First-principles data

LDA gives MnP-type TeZr a density of electronic states g(E) within roughly 0.4 eV on either side of the Fermi level of 0.484 states/eV per atom.